| compound | symmetry | method | remark | ΔH_mix relative to TiMnCoGe (F-43m) and TiMnCoSn (F-43m) [meV/atom] |
|---|---|---|---|---|
| cubic Ti4Mn4Co4SnGe3 | P-43m | HSEsol | doubtful: it includes the strain energy of another functional's geometry | 17.49 |